DFT results

DFT-r2SCAN gives H interstitial in an amorphous In-Sn mixed oxide (In:Sn = 5:1 by moles of metal) (155-atom sample no. 2, Fermi level at the conduction band minimum, against ½H2) (remark: a learned potential made the glass; not checked against measurements; the trap may ionise in a larger cell; includes a lasting rearrangement of the glass) a lowest formation energy over all sites for a hydroxyl next to two trapped electrons at charge -1 of 0.63 eV.